First-principles data

compound & symmetry & theory & bulk modulus [GPa] \\
\hline
TaAg₆Pt₂ & Immm, orthorhombic & EAM (force field) & 132 \\
BaTiPt & P4/nmm, tetragonal & PET-MAD-S 1.6 (machine-learned potential) & 40 \\
Fr₂TlRhF₆ & Fm-3m, cubic & PET-MAD-S 1.6 (machine-learned potential) & 40 \\
YAl & Pm-3m, cubic & DFT-PBEsol & 68 \\
Cs₃PtO₄ & I4/mmm, tetragonal & DFT-PBEsol & 34 \\
V4AuCuC2 & P-6m2 & DFT-PBEsol & 202 \\
InCu₃O₂ & Ibam, orthorhombic & DFT-PBEsol & 94 \\
Y₈GaSe₄S₃ & R-3m, rhombohedral & hybrid DFT (HSE06) & 81 \\